r²SCAN gives Ga2AlBP4 in P3m1 (-1.5% biaxial strain in the (10-10) plane) an atomic volume of 17.8 Å³/atom.

HSE predicts that HgBe$_{4}$S$_{5}$ in I-4m2 has an atomic volume of 16.2 Å³/atom.